Calculated properties

| Compound | Space group | Case | Method | Remark | Result |
|---|---|---|---|---|---|
| OH/H-terminated Si(100)-(2×1) (one of each per dimer, all OH on the same side of the dimer row) | - | C atom (in C11H24N3Zr; bonded to 3 H and N; C-N 1.47 Å; one of 4 alike) of reacted ZrCp(NMe2)3 (turned into C11H24N3Zr (with H from the slab, on O)), coverage 0.85 per nm² | r²SCAN ΔSCF on r²SCAN+rVV10 geometries | its lab check passed, but had no case like this; other products may be lower | C 1s XPS peak position on a binding-energy scale zeroed at the adsorbate-free surface's vacuum level and calibrated with one measured line 290.38 eV |
| Al₂SiO₅ on (0001)-oriented GaN | - | O atom (bonded to 3 Al at 1.74 to 1.94 Å; 1.3 Å into the amorphous Al2SiO5 from the interface at the N face (000-1) of GaN) in a stack | hybrid DFT (HSE06) | one small model of the interface | oxygen partial atomic charge (IAO scheme, ground state) -0.90 e |
| Ge-doped monoclinic ZrO₂ (P21/c) with 9.38% of cation sites substituted | - | stress-free, one quasi-random Zr29Ge3O64 cell | HSE06 on r²SCAN+rVV10 geometries | not checked against measurements; the polar phase is strongly distorted | offset of the highest occupied level from that of the polar Pca2_1 phase, aligned at the anions 0.01 eV; CBM relative to the polar Pca21 phase's CBM, anion-aligned -0.24 eV |
| gaseous Ru(cod)(CO)3⁺ | - | doublet, cation of: tricarbonyl(1,5-cyclooctadiene)ruthenium | ωB97X-D3(BJ) | - | center-to-ligand d_min(Ru–C) 1.938 Å; largest Ru–C separation between centre and ligand 2.336 Å; C-Ru-C bond angle (min.) 91 degrees; θ_max(C–Ru–C) 94 degrees; smallest C-Ru-cod angle 103 degrees; largest C-Ru-cod angle 132 degrees |
| InGaZnO₄ in the R3m structure with 2.78% H occupancy of the O positions (dopant density 1.4×10²¹ cm⁻³) | - | crystal with Ga and Zn in separate layers, periodic array of neutral dopants, site beside 1 Ga and 3 Zn, at the undoped r2SCAN lattice, site symmetry m, no spin-orbit coupling | HSE06 on r²SCAN geometries | not checked against measurements | EF − EC (undoped host with the same number of electrons in jellium) 1.374 eV |
| amorphous indium-zinc oxide (1:1 In:Zn) | - | O atom (bonded to 3 In and 1 Zn at 1.93 to 2.48 Å), defect-free, quenched sample 1 | LAK on r²SCAN geometries | such values missed their lab check; a learned potential made the glass | ¹⁷O QCC (C_Q) -1.84 MHz |
| a-Al₂O₃/a-In₃GaZn₂O₈ interface with a nearby oxygen vacancy | - | 5.2 Å into the amorphous Al2O3 from interface 1, at a site bonded to 4 Al | hybrid DFT (HSE06) | one site in one model; one charge is only metastable; a nearby site is lower; a lower state of another sort isn't counted; a lower structure may be missing; this method missed its lab check | Et − Ev (+2/0), a-Al₂O₃ 3.61 eV; (+2/0) charge transition level below the CBM of amorphous Al₂O₃ 1.83 eV |
| Ta substituting for Al at the Σ3 (112)[1-10] symmetric tilt grain boundary in CsCl-type RuAl | - | substituting on the most open Al site, one solute atom per 0.87 nm² | DFT (r2SCAN) | not checked against measurements; the host has moments that may be an artifact | energy of the segregated solute minus that of the solute on a substitutional site in bulk RuAl -0.13 eV |
| H₃PO₄-facilitated water attack on cluster-modeled SiO₂ (Si(OH)₃-OSiF₃) with Si-O bond rupture in an aqueous medium | - | 3 further explicit waters, etchant at 1 mol/L, associative path | ωB97M-V/C-PCM//B3LYP-D4 | this method missed its lab check | free energy of the pre-reaction complex with respect to the isolated reactants at 25 °C 12.5 kJ/mol; Gibbs energy of activation Δ‡G for TS1 measured from the isolated reactants (formation of the Si-O bond, 25 °C) 59.6 kJ/mol; ΔG(INT1, adduct) at 25 °C relative to separated reactants 59.2 kJ/mol; ΔG(separated reactants → adduct Int2) at 25 °C 67.3 kJ/mol; G_rel of the 3rd TS (Si–O bond scission with H transfer, T = 25 °C, zero at isolated reactants) 86.4 kJ/mol; product-complex free energy at 25 °C, referenced to the free reactants 44.3 kJ/mol |
| o-hafnium oxide | No. 29 | Arᵢ defect | r²SCAN with HSE06 band edges | the carriers may be the host's own; a lower state may be missing; an unsure finite-size correction; a charge may not be stable; the host's gap may be too narrow; the carriers probably lie mostly on the host's atoms; the guest may have taken a host atom's site | (+3/+4) thermodynamic transition level above the valence band edge 0.33 eV; (+3/+4) thermodynamic transition level below the conduction band edge 5.75 eV |
| amorphous 3:1:1 indium-gallium-zinc oxide | - | O atom (bonded to 3 In and 1 Ga; 2.78 Å from the defect) at an O vacancy holding one H (charge -1; as H on metal; the missing O was bonded to 2 In and 2 Zn; nearest metals Ga at 1.6 Å, In at 1.6 Å, Zn at 2.1 Å, Ga at 3.2 Å and Zn at 3.4 Å) | DFT (r2SCAN) | not checked against measurements; a learned potential made the glass; it may ionize in a larger cell; metals trap two of the electrons, and in HSE06 such forms are almost never as stable as charge +1; without the cell's charged background, about 0.2 eV higher per unit of positive charge; with the core hole its sign may differ | initial-state chemical shift of the O 1s binding energy from its mean in the defect-free film -0.15 eV; initial-state O 1s core-level binding energy shift relative to the same atom in the defect-free structure -0.01 eV |
| gas-phase dissociation GeH2Et2⁺ → GeH2Et⁺ + C2H5 | - | - | ωB97M-V//ωB97X-D3(BJ) | not checked against measurements | fragmentation energy at 0 K 1.34 eV |